First-principles data

[RPBE//rev-vdW-DF2] SiH₃SiHSiH₃* → SiH₃SiH* + SiH₃* on the Si-terminated ZrSi₂(021) surface (c < a < b) (remark: an earlier saddle may be higher): activation energy from the adsorbed reactant = 0.50 eV
[r2SCAN meta-GGA] non-crystalline InGaZnO₄ formed by cooling at 3 kelvin per picosecond, Zn atom (with a share of the trapped electrons; neighbours O at 1.94, 2.06 and 2.15 Å; nearest metal Ga at 2.44 Å; 1.74 Å from the defect) at an O vacancy (charge 0; the missing O was bonded to 1 In, 1 Ga and 2 Zn; nearest metals Zn at 1.7 Å, Ga at 1.8 Å, Zn at 2.3 Å, In at 2.4 Å and Zn at 2.9 Å) (remark: a learned potential made the glass): increase in s-electron count within the atomic sphere relative to the same atom without the defect = 0.07
[r²SCAN-D4//ωB97X-D3(BJ)] product complex in the Nb(SiCl₃)F₄ + HF silylation channel of the gas-phase NbF₅ + SiHCl₃ reaction, singlet state (remark: not checked against measurements): H − H(separated reactants) at 298 K = 124.7 kJ mol⁻¹
[r²SCAN+rVV10] unsupported (100) nanosheet comprising 8 cationic layers of t-ZrO₂ (P42/nmc), Miller indices refer to a 3.6 × 3.6 × 5.2 Å cell, 3 O per 37 Å² cell on each surface replaced by 2 F each (remark: not checked against measurements; it may have no barrier to the lower form; only metastable): size of the in-plane polar shift between the cation and anion sublattices in the middle of the film = 0.065 Å, absolute value of the out-of-plane polar displacement u_OOP (cations relative to anions, slab centre) = 0.026 Å
[HSE06 (relaxed in HSE06)] interstitial H in amorphous In-Zn-O with an In/Zn atomic ratio of 5/1, N = 174 atoms, sample 1 (remark: a learned potential made the glass; the activation energy is too high, to judge by measurements): long-range diffusion barrier relative to the most stable site, q = +1 = 1.16 eV
[ωB97M-V//ωB97X-D3(BJ)] gas-phase dissociation Rh(NMe2)3 → Rh(NMe2)2 + NMe2 (remark: not checked against measurements): bond dissociation energy (BDE) at 0 K = 2.26 eV
[r2SCAN meta-GGA] HfZrO4 [Pc], vacancy of O next to interstitial H, polar orthorhombic phase, Hf and Zr in alternate (001) planes, charge -1, on the O site with 2 Hf at 2.13 to 2.25 Å and 2 Zr at 2.13 to 2.26 Å: atoms-in-molecules (AIM) charge of one zirconium atom 2.0 Å from the defect's center = 2.31 e, atoms-in-molecules (AIM) charge of one zirconium atom 2.1 Å from the defect's center = 2.34 e, atoms-in-molecules (AIM) charge of one hafnium atom 2.1 Å from the defect's center = 2.57 e, atoms-in-molecules (AIM) charge of one oxygen atom 2.4 Å from the defect's center = -1.35 e, O Bader charge averaged over 2 atoms located 2.5 Å from the center of the defect = -1.36 e, atoms-in-molecules (AIM) charge of one hafnium atom 2.6 Å from the defect's center = 2.24 e
[r2SCAN meta-GGA] wurtzite Al₀.₇₅Sc₀.₂₅N containing 50 at.% gallium relative to total cations, cell and ions relaxed to zero stress, one Ga₂₄Sc₁₂Al₁₂N₄₈ SQS cell, single ferroelectric domain (remark: not checked against measurements): elastic constant C11 = 310 GPa, elastic constant C12 = 140 GPa, elastic constant C13 = 120 GPa, elastic constant C33 = 269 GPa, elastic constant C44 = 89 GPa
[HISS] low quartz (silicon dioxide), Feᵢ defect, M_tot = 4 μ_B at q = 0, M_tot = 3 μ_B at q = -1 (remark: such values missed their lab check): Franck–Condon shift dFC in charge state 0, from the geometry of charge state -1 = 1.40 eV, Franck–Condon shift dFC in charge state -1, from the geometry of charge state 0 = 1.14 eV
[ωB97M-V/SMD//B3LYP-D4] the aqueous cleavage of the Si-O bond of Si(CH3)(OH)2-OSiH3 (a cluster model of a low-k organosilicate) by H2SO4, 3 further explicit waters, etchant at 1 mol/L, its parts already together, an alternative to the lowest path found, associative path (remark: this method missed its lab check): Δ‡G at 25 °C (greatest increase from the reactants or any preceding local minimum) = 82.4 kJ mol⁻¹
[HSE06 on r²SCAN geometries] amorphous 5:1:6 indium-gallium-zinc oxide, H atom (neighbours Zn at 1.60 Å (which has 3 O), Zn at 1.69 Å (4 O); nearest O at 2.27 and 2.57 Å) at an O vacancy holding one H (charge 0; as H on metal; the missing O was bonded to 2 In and 2 Zn; nearest metals In at 1.8 Å, In at 2.0 Å, In at 2.5 Å, Zn at 2.5 Å and Zn at 2.8 Å) (remark: not checked against measurements; a learned potential made the glass; it may ionize in a larger cell; this form is never the stable one in HSE06): isotropic hyperfine coupling a_iso(¹H) = 57.7 MHz, weakest principal hyperfine coupling to the hydrogen-1 nucleus = 55.9 MHz, principal value of A(¹H) with the second-largest magnitude = 56.0 MHz, principal value of A(¹H) with the largest magnitude = 61.2 MHz
[HSE06 on r²SCAN+rVV10 geometries] wurtzite-type GaN with calcium substituted on 4.17% and niobium on 2.08% of the cation sites, zero stress, single Ga₄₅Ca₂NbN₄₈ SQS, lowest-energy unconstrained switching path found, 48 f.u. reversed (remark: not checked against measurements): ΔEsw (switching barrier) = 100.1 meV per formula unit